Computed values

| compound | space group | system | theory | result |
|---|---|---|---|---|
| Bi4Sb2Te9 | C2/m | sheet, 2 layers | LDA | ionization potential 5.2 eV |
| AgPtCu | P3m1 | - | revPBE | density of states within about 0.4 eV of the Fermi energy 0.404 states/eV per atom |
| wilkmanite (Ni3Se4) | - | S substitutional on Se (5-fold site), 25% S doping | PBEsol | density of states within about 0.4 eV of the Fermi energy 0.611 states/eV per atom |
| ordered VS1.5Se0.5 | No. 156 | Br substitutional on S (site 3 of 3), 1/12 substitution | AM05 | density of states within about 0.4 eV of the Fermi energy 0.612 states/eV per atom; spin polarization P close to the Fermi level -5.30 %; total magnetic moment per cell 2.979 μ_B; highest spin magnetic moment among all atomic sites 0.551 μ_B |